Calculated properties

When the reaction Al(N(CH3)2)3* + Ni(tmeda)Cl2* → Al(N(CH3)2)3Cl* + Ni(tmeda)Cl* on Al/Ni-terminated NiAl(110) (tmeda: tetramethylethylenediamine) is calculated with harmonic transition-state theory on rev-vdW-DF2 (remark: this method missed its lab check on barriers; only an estimate, as no saddle converged), the log10 k_fwd (s⁻¹ per site, unit coverages) at 200 °C is 7.6, the log10 k_fwd (s⁻¹ per site, unit coverages) at 300 °C is 8.4, the log10 k_fwd (s⁻¹ per site, unit coverages) at 400 °C is 8.9 and the log10 of the site-normalized backward rate constant in s⁻¹ at unit coverages, 300 °C is 3.6.

We ran HSE06 ΔSCF on r2SCAN+rVV10 geometries on a Cl atom (bonded to 2 Zr of the surface) of reacted SiHCl3 (split into Cl2HSi (on O and Zr) and Cl (on Zr)) on bare monoclinic ZrO2(-111) (coverage 0.75 per nm²) (remark: its lab check passed, but had no case like this; other products may be lower) and found that its BE(Cl 2p3/2) relative to E_vac of the surface prior to adsorption (single-line experimental calibration) is 203.35 eV.

When a pair made of the O self-interstitial and the O self-interstitial in corundum (Al2O3) (charge 0, atom: Al with 6 O at 1.80 to 2.10 Å, 1.8 Å from the defect) is calculated with PBEsol ΔSCF on r2SCAN geometries (remark: such values missed their lab check, which had only other elements), the binding-energy shift of the Al 2p photoemission peak from its position in the defect-free material is -0.41 eV.

We ran r2SCAN+rVV10 on initially bare Al(100), after adsorbing 3.1 Cl per nm² (1.27 nm² cell) (remark: a rebuilt layer, which a real surface needn't reach) and found that its mean net atomic charge (Bader) before modification, surface Al that gains 1 added Cl neighbors is 0.00 e, its d_bb(Al–Al), mean over intact back bonds, before modification, surface Al bonded to 1 added Cl is 2.844 Å and its final mean length of surviving Al–Al back bonds at surface Al coordinated by 1 added Cl is 2.823 Å.

When an O atom (bonded to 2 In, 1 Ga and 1 Zn; 3.20 Å from the defect) at interstitial H (charge -1; as H on metal; nearest metals In at 1.9 Å, Zn at 1.9 Å, Zn at 2.5 Å, In at 3.2 Å and In at 3.3 Å) in a-InGaZnO4 obtained at a quenching rate of 3 K ps⁻¹ is calculated with HSE06 on r2SCAN geometries (remark: such values missed their lab check; a learned potential made the glass; usually not the lowest form at this charge; includes a lasting rearrangement of the glass), the ¹⁷O C_Q is 1.46 MHz.

When an O atom (bonded to 2 In and 1 Ga; 2.87 Å from the defect) at an O vacancy holding two H (charge 0; as two H on metals; the missing O was bonded to 2 In and 1 Ga; nearest metals Ga at 1.9 Å, In at 2.1 Å, In at 2.2 Å, Ga at 3.6 Å and In at 3.7 Å) in amorphous indium gallium oxide with an atomic In:Ga ratio of 1:1 is calculated with DFT (r2SCAN) (remark: not checked against measurements; a learned potential made the glass; with the core hole its sign may differ), the O 1s BE shift (initial state only) vs. mean O BE of the defect-free film is -0.11 eV and the initial-state chemical shift of the O 1s XPS binding energy from the same atom's defect-free value is 0.06 eV.

When a C atom (bonded to 2 H, C and Al; C-C 1.54 Å, C-Al 2.00 Å) of intact adsorbed AlEt3 on bare monoclinic HfO2(-111) (coverage 0.76 per nm²) is calculated with HSE06 ΔSCF on r2SCAN+rVV10 geometries (remark: not checked against measurements), the C 1s chemical shift referenced to C attached to 2 H, C and Al in triethylaluminum (TEA) vapor is -0.77 eV.

We ran transition-state theory on optB88-vdW//r2SCAN+rVV10 on Mo(CO)6 adsorbed on Cl/Si(100)-(2×1) at one Cl per dimer atom (1.18 nm² slab cell, gas phase at 10 Pa) (remark: not checked against measurements) and found that its log10(θ) at adsorption-desorption equilibrium for the intact molecule, 250 °C, reactions ignored is -9.2.